Computed values

formula	case	method	remark	shortest Zr–H distance between the molecule and an inhibitor (Zr in the molecule, H in the inhibitor) [Å]	Δz of the precursor's Zr from the undisturbed layer's top heavy atom, positive above it [Å]	net Bader charge of the adsorbed molecule [e]
W (110), bare	ZrCl4 adsorbed on a full inhibitor layer of butanethiol (bound by BuSH → C4H9S* + ½ H2; 6.1 per nm²), less one molecule per cell,, 1.48 nm² periodic slab model	r²SCAN+rVV10	it binds more strongly between the inhibitors; the reference layer relaxed to a lower form	3.36	1.4	-0.23